First-principles data

| compound | space group | system | theory | remark | result | observed |
|---|---|---|---|---|---|---|
| CdHg₅S₅Se | P3m1, No. 156 | - | MACE-MPA-0 (machine-learned potential) | - | incompressibility 46 GPa | - |
| MnFePtNi₅ | Immm, No. 71 | Cu substitutional on Pt (CuPt), site fraction 1/4 | GGA-PBEsol | - | substitution energy E_sub 0.61 eV | - |
| Cd₃S₂Se | P3m1, No. 156 | As substitutional on S (AsS) (site 2 of 2), site fraction 1/8 | r²SCAN | doubtful: the moment doesn't fit the electron count, so bands are partly filled on this k-mesh | theoretical largest eigenvalue gap in the neighborhood of the Fermi level 0.848 eV; theoretical gap between the highest occupied and lowest unoccupied levels 0.000 eV | - |
| HfSnS4 | Imma | - | HSE06@PBE | - | theoretical VBM–CBM gap 1.08 eV | - |
| AlN | - | (101̄0) thin film, ≈14 Å thick, Al → In substitution at the outermost Al sites | PBE+D3 | - | conduction band minimum below the vacuum level 3.94 eV | - |
| MoWN₂ | P6̄m2, No. 187 | - | RPBE | - | near-Fermi-level density of states (DOS, window half-width ≈ 0.4 eV) 0.530 states/eV per atom | - |
| NiFe | C2/m, No. 12 | (100) facet, film thickness 16.2 Å | GGA-PBEsol | - | average nearest-neighbour interatomic distance 2.446 Å; geometric slab thickness excluding atomic radii 14.18 Å; shortest interatomic distance 2.419 Å | - |
| Pb6S3SeTe2 | P2/m | - | r²SCAN | - | theoretical lowest direct bandgap 0.522 eV | - |
| L21 LuAu₂In | - | - | r²SCAN | - | ΔHf -0.75 eV per atom | - |
| MgCdSSe | Pmm2, No. 25 | - | GGA-PBEsol | - | lattice parameter a 4.163 Å; length of lattice vector b 4.170 Å; length of lattice vector c 5.826 Å; crystal density 4.068 g/cm3; average nearest-neighbour interatomic distance 2.505 Å; mean nearest-neighbour (NN) distance of selenium for a coordination number of 4 2.587 Å | - |
| α-cristobalite SiO₂ | P4₁2₁2, No. 92 | (001) facet, film thickness 10.6 Å | BKS (force field) | - | surface energy σ 3.12 J m⁻² | SiO2 (phase not stated): mean surface energy 0.287 J/m² (surface free energy in vacuo) |
| GaAl₃As₃Sb | Cm, No. 8 | (010) facet, film thickness 4.1 Å | DFT-LDA | - | ionization energy 5.57 eV | - |
| Re24Ti5 | I-43m | neutral Ti vacancy (next to 12 Re and 4 Ti), 29-atom cell | GGA-PBEsol | - | near-Fermi-level density of states (DOS, window half-width ≈ 0.4 eV) 0.742 states/eV per atom | - |
| CdSbS₂Br | C2/m, No. 12 | Si substitutional on Sb (SiSb), with 16.7% silicon | PBE+D3(BJ) | - | theoretical gap between the highest occupied and lowest unoccupied levels 0.272 eV | - |
| orthorhombic perovskite SrHfO₃ | Pnma, No. 62 | (100) facet, film thickness 11.6 Å | r2SCANh | - | conduction band minimum below the vacuum level 1.60 eV | - |
| YCu | - | (110) thin film, thickness ≈ 7 Å | GGA-PBEsol | - | near-Fermi-level density of states (DOS, window half-width ≈ 0.2 eV) 0.894 states/eV per atom | - |
| Al₆AsP₂Sb₃ | P31m, No. 157 | - | SevenNet-0+D3(BJ) (machine-learned potential) | - | incompressibility 67 GPa | - |
| LiNiP₂O₇ | C2, No. 5 | neutral O vacancy (VO) (site 3 of 4), relative to the pure elements, supercell of 33 atoms | WC | doubtful: it includes the strain energy of another functional's geometry | ΔEf 1.80 eV | - |
| anatase-type ZrO₂ | I4₁/amd, No. 141 | P substitutional on O (PO), site fraction 1/20 | DFT-LDA | doubtful | theoretical largest eigenvalue gap in the neighborhood of the Fermi level 1.270 eV | undoped ZrO2 (phase not stated): band gap 5.8 eV (indirect) |
| MnS | R3̄m, No. 166 | - | r2SCAN+rVV10 | - | maximum atom-resolved spin moment 4.268 Bohr magnetons | MnS (α, Fm-3m): ordered moment 5 μB (for Mn, 4.2 K) |
| chalcopyrite CuGaSe₂ | I4̄2d, No. 122 | neutral native Se interstitial (Seᵢ), relative to the pure elements, supercell of 32 atoms | GGA-PBE | doubtful: it includes the strain energy of another functional's geometry | ΔEf 2.59 eV | - |
| WMo2VS3O5 | Cm | - | rVV10 | doubtful | near-Fermi-level density of states (DOS, window half-width ≈ 0.4 eV) 0.191 states/eV per atom | - |
| InGaAlP₃ | P3m1, No. 156 | - | GGA-PBE | - | directionally averaged hole effective mass (harmonic mean) 0.235 m_0; Hill shear modulus 41.52 GPa; Hill-averaged Young's modulus 104.4 GPa; c11 132.3 GPa; c12 43.02 GPa | - |
| GaP | - | - | GFN1-xTB (tight binding) | - | incompressibility 69 GPa | bulk modulus 89 GPa (cubic) |